When a neutral vacancy on the oxygen sublattice in La₂CoHfO₆ (P2₁/c, no. 14) (μ_O at the O-rich limit) is calculated with r2SCAN+U+rVV10, the formation energy E_f is 6.6 eV.